BBeMoW (space group Amm2, #38) | r²SCAN | ⟨q_Bader⟩(W) 0.35 e | ⟨q_Bader⟩(Mo) 0.07 e | ⟨q_Bader⟩(Be) 1.34 e | ⟨q_Bader⟩(B) -1.76 e
Hg2SnF8 (space group C2/m) | r²SCAN | ⟨q_Bader⟩(Hg) 1.42 e | ⟨q_Bader⟩(Sn) 2.85 e | ⟨q_Bader⟩(F) -0.71 e
Cu₅ScSn₂ (space group P4/mmm, #123) | r²SCAN | ⟨q_Bader⟩(Sc) 1.47 e | ⟨q_Bader⟩(Cu) -0.23 e | ⟨q_Bader⟩(Sn) -0.16 e
Al₂Pt₃Zn (space group P4/mmm, #123) | r²SCAN | ⟨q_Bader⟩(Pt) -1.66 e | ⟨q_Bader⟩(Zn) 0.61 e | ⟨q_Bader⟩(Al) 2.19 e